DFT results

Within HSE06 ΔSCF on r2SCAN+rVV10 geometries, a C atom (bonded to H and 2 C; one of 3 alike) of intact adsorbed pyridine on amorphous HfO2 with 6.7 F per nm² (coverage 0.84 per nm²) (remark: not checked against measurements; one small patch, and a learned potential made the glass; the surface is metastable, as it has a lower form) is found to have a ΔBE(C 1s) relative to C bonded to H and 2 C in gas-phase pyridine, 3-atom average of 0.12 eV.
An O atom (neighbours Ga at 1.83 Å (which has 4 O), Ga at 1.91 Å (4 O), Zn at 2.00 Å (5 O); 2.59 Å from the defect) at an O vacancy (charge 0; the missing O was bonded to 3 Ga; nearest metals Ga at 1.5 Å, Ga at 1.8 Å, Ga at 2.4 Å, Zn at 3.2 Å and Ga at 3.5 Å) in amorphous GaZnO_x (Ga/Zn = 5/1) (1 eV broadening, energies calibrated against the measured ZnO peak) was studied in r2SCAN with a full core hole (remark: not checked against measurements; a learned potential made the glass), where its O K-edge σ$_{abs}$ at peak 1 of 5 equals 1.02 Mb, its O K-edge XAS intensity at the top of peak 2 of 5 (as a cross section) equals 0.90 Mb, its O K-edge XAS peak height (absolute cross section, 3rd of 5 peaks) equals 0.46 Mb, its maximum cross-section of the 4th of 5 peaks in the O K-edge absorption spectrum equals 0.50 Mb and its maximum cross-section of the 5th of 5 peaks in the O K-edge absorption spectrum equals 0.43 Mb.
Within RPBE//r2SCAN+rVV10, the reaction HCl(g) → Cl(surface) + 1/2 H2(g) on initially adsorbate-free p(2×2) buckled-dimer Si$_{0.5}$Ge$_{0.5}$(100), bearing 8.2 adsorbed Cl atoms per nm² (lateral cell area of 1.23 nm²) (remark: r2SCAN+rVV10 missed its lab check on metals; a rebuilt layer, which a real surface needn't reach; one random arrangement of the alloy) is found to have a coverage-averaged reaction energy, 0 → this coverage of -0.94 eV.
Within r²SCAN, an O atom (bonded to 2 Ga and 1 Zn; 2.68 Å from the defect) at an O vacancy holding two H (charge +2; as one H on metal and a hydroxyl; the missing O was bonded to 2 Ga and 2 Zn; nearest metals Zn at 1.5 Å, Ga at 1.9 Å, Zn at 2.2 Å, Ga at 2.3 Å and Ga at 3.3 Å) in amorphous multicomponent oxide with In, Ga and Zn cations in a mole ratio of 1:3:2 (remark: not checked against measurements; a learned potential made the glass; without the cell's charged background, about 0.2 eV higher per unit of positive charge; with the core hole its sign may differ) is found to have an O 1s binding energy shift in the initial-state approximation, relative to the O mean in the pristine film of -0.09 eV and an O 1s BE shift (initial state only, same atom, defective minus pristine) of -0.21 eV.
a shorted capacitor of polar (Pca21) Hf0.5Zr0.5O2 (111) between Ru(0001) electrodes (6 cation planes thick, ordered alloy, hcp Ru strained to fit the film, abrupt single-domain model, polarization counted from cubic fluorite, with Sc in place of all the outermost cations and 1/2 O removed for each outermost cation at its top interface, polarized away from the top interface) was studied in HSE06 band edges on the r2SCAN+rVV10 line-up (remark: this method missed its lab check), where its φ$_{Bn}$ at the interface where P points from the electrode into the film equals 2.60 eV, its electron barrier height for polarization directed toward the interface equals 2.41 eV, its hole Schottky barrier height with polarization pointing away from the interface equals 3.11 eV and its hole injection barrier at the electrode to which the polarization points equals 3.30 eV.
Within r²SCAN, an O atom (bonded to 2 Ga and 2 Zn; 2.59 Å from the defect) at an O vacancy holding one H (charge -1; as H on metal; the missing O was bonded to 2 Ga and 1 Zn; nearest metals Ga at 1.5 Å, Ga at 1.5 Å, Zn at 2.1 Å, Zn at 3.5 Å and Zn at 3.6 Å) in amorphous multicomponent oxide with In, Ga and Zn cations in a mole ratio of 1:4:1 (remark: not checked against measurements; a learned potential made the glass; metals trap two of the electrons, and in HSE06 such forms are almost never as stable as charge +1; without the cell's charged background, about 0.2 eV higher per unit of positive charge; with the core hole its sign may differ) is found to have an O 1s binding energy shift in the initial-state approximation, relative to the O mean in the pristine film of 0.01 eV and an O 1s BE shift (initial state only, same atom, defective minus pristine) of -0.06 eV.
As on Al's site at the As core of the perfect 60° dislocation in AlAs [F-43m] (Burgers vector 1/2⟨110⟩, line along ⟨110⟩, glide plane (111), core structure: glide set, with a 5/7 ring and a single period, one defect per 16.1 Å of line) was studied in HSE06 on r2SCAN geometries (remark: the same calculation in r2SCAN missed its lab check in Si), where its segregation energy to the dislocation for charge state 0, sign chosen so that positive means attraction equals 0.87 eV.
an O vacancy with added S near the interface of amorphous HfO2 on amorphous In2O3 (0.0 Å into the amorphous HfO2 from interface 1) was studied in r²SCAN (remark: one site in one model; a lower state of another sort isn't counted; a lower structure may be missing; the defect moves or rebonds away from this site; includes a wider rearrangement of the stack; an unsure charge correction; its depth differs with its charge; not checked against measurements), where its passivation reaction energy (negative if exothermic) exchanging atoms with orthorhombic S$_{8}$, Fermi level at mid-gap of amorphous In$_{2}$O$_{3}$ equals -0.88 eV and its ΔE$_{rxn}$ for passivation from H$_{2}$S releasing H$_{2}$ (exothermic negative), at mid-gap E$_{F}$ of amorphous In$_{2}$O$_{3}$ equals -0.60 eV.